DFT results

DFT (r2SCAN) gives the (100) surface of Mg5ZnSn6Sb12 in P1 (remark: may be polar) a surface energy of 0.58 J/m^2.

AMSET without the carriers' screening of phonons (r2SCAN's bands fitted to HSE06's, with spin-orbit coupling) predicts that Sr2GeI2 in P21/m (temperature: 600, bands: hse06, carriers: holes, doping: 19) has a p-type Seebeck coefficient S (10¹⁹ cm⁻³, 600 K, AMSET) of 430 μV/K, an AMSET-calculated p-type power factor maximized over carrier concentration at 600 K of 2.8 μW/(cm K²), a maximum p-type power factor along the best axis at 600 K from AMSET of 5.3 μW/(cm K²), an AMSET p-type PF_best/PF_worst at 600 K and the optimal doping for the best axis of 27.7 and a p-type zT_max at 600 K for an assumed κ_lat of 0.16.